{"formula": "tetragonal Ge3P4", "sg": "I-42m", "case": "temperature: 600, bands: hse06, carriers: electrons, doping: 19", "xc": "AMSET without the carriers' screening of phonons (r²SCAN's bands fitted to HSE06's, with spin-orbit coupling)", "AMSET-calculated electron mobility μe at 600 K [cm2/V·s]": 291, "AMSET-calculated n-type mobility at 600 K along the axis with the second-highest mobility [cm2/V·s]": 217, "POP share of the total electron scattering rate at 600 K (pure crystal) [%]": 90, "polar optical phonon scattering rate of electrons in the pure crystal at 600 K [per ps]": 14.9, "AMSET carrier mobility at an n-type doping level of 10¹⁹ cm⁻³ and T = 600 K [cm2/V·s]": 170, "electrical conductivity at an electron concentration of 10¹⁹ cm⁻³ and 600 K (AMSET) [S/cm]": 272}
{"formula": "Ca2AlGe3", "sg": "Pnma", "xc": "Meep, on r²SCAN", "wire-grid polarizer extinction ratio at 193 nm [dB]": 13.8, "optical transmission through the wire-grid polarizer (WGP) at 193 nm [%]": 28}